DFT results

HSE06 on r²SCAN geometries predicts that a Zn atom (bonded to 4 O; 3.90 Å from the defect) at an O vacancy with one H 3.3 Å away (charge -1; as H on metal; the missing O was bonded to 2 In and 2 Zn; the metals nearest to the vacant site are In at 1.6 Å, Zn at 1.8 Å, Zn at 2.0 Å, Zn at 2.3 Å and Zn at 3.6 Å) in amorphous 5:1:6 indium-gallium-zinc oxide (remark: such values missed their lab check; a learned potential made the glass; it may ionize in a larger cell; metals trap two of the electrons, and in HSE06 such forms are almost never as stable as charge +1) has a C_Q(⁶⁷Zn) of -17.8 MHz.